First-principles data

DD-PBE0 on HSE06 geometries gives a pair made of a Sc dopant on a Ga site and the N self-interstitial in wurtzite GaN (charge q = +1, electron spin 1, symmetry ≈ Cs) (remark: such values missed their lab check; not corrected for spin contamination; values under 150 MHz may be the supercell's) an electron spin dipole-dipole part of the fine-structure parameter D of 17985 MHz and a magnitude of the spin-spin contribution to the fine-structure parameter E of 122 MHz.